Calculated properties

Hf2Si2O5N2 (amorphous), reaction Hf-O + H2O → Hf-OH + H-O of one molecule with one Hf-O bond, at one 2.02 Å bond picked for a low transition state, with the attacked Hf bonded to 3 O and 2 N, and the leaving O to 3 Hf at angles of 122° and 133° to the bond, before the molecule comes; r2SCAN+rVV10 (remark: a learned potential made the glass); q_Bader(attacked Hf): 2.48 e; Bader charge on the leaving O atom: -1.33 e